| compound | space group | case | method | remark | surface energy [J/m^2] | experimental value |
|---|---|---|---|---|---|---|
| Al1 Lu2 Ni9(021) surface | Cmmm, no. 65 | - | r²SCAN | - | 2.14 | - |
| Cl6 Cs4 Mn1(10$\bar{1}$0) surface | R$\bar{3}$c, no. 167 | - | r2SCAN+U+rVV10 | - | 0.30 | - |
| pure-silica chabazite (SiO$_{2}$) | R$\bar{3}$m, no. 166 | (10$\bar{1}$1)-oriented surface | r2SCAN+rVV10 | - | 1.04 | SiO2 (quartz, P3121): surface energy = 0.5 J/m² (single crystal, (10-11) face) |
| B4 Mg2 O10 Zr1(010) surface | Pc, no. 7 | - | r²SCAN | - | 1.31 | - |
| F6 Hg2 Pb1(10$\bar{1}$0) surface | P321, no. 150 | - | r²SCAN | - | 0.27 | - |
| Mn8 Ti5(112) surface | Cm, no. 8 | - | r²SCAN | - | 2.13 | - |
| Al2 Os3 Re1 Ta2(211) surface | Pn$\bar{3}$m, no. 224 | - | r²SCAN | - | 3.36 | - |
| rhombohedral BiAlO3 | R3c | (11-20) surface | r²SCAN | perhaps lowered by a distortion | 0.98 | - |
| Ni2In-type SrF2 | P63/mmc | (11-24) surface | r²SCAN | - | 0.40 | SrF2 (fluorite, Fm-3m): surface energy = 0.356 J/m² (controlled cleavage) |
| Cr1 Fe4 Mn3 Ti3 Zr1(11$\bar{2}$0) surface | R3m, no. 160 | - | r²SCAN | - | 2.28 | - |
| Ba1 S2 Sn2(01$\bar{1}$1) surface | P$\bar{3}$m1, no. 164 | - | r2SCAN+rVV10 | perhaps lowered by a distortion | 0.51 | - |
| beta-LiGaO$_{2}$(010) surface | - | - | r²SCAN | - | 1.41 | - |
| YFe5P3 | Pnma | (101) surface | r²SCAN | - | 1.77 | - |
| HgZnS2 | Pna21 | (010) surface | r2SCAN+rVV10 | - | 0.47 | - |
| Cd5 Cs4 Pd1 S8(13$\bar{1}$) surface | C2, no. 5 | - | r2SCAN+rVV10 | - | 0.45 | - |
| B4 Cl1 I1 O8 Pr2(001) surface | P1, no. 1 | different surface termination | r2SCAN+rVV10 | - | 0.33 | - |